Compound  Symmetry  Method  Mean Bader basin volume (Ag) [Å³]  Mean Bader basin volume (Te) [Å³]
AgTe2  Pnnm  r²SCAN+rVV10  19.9  33.2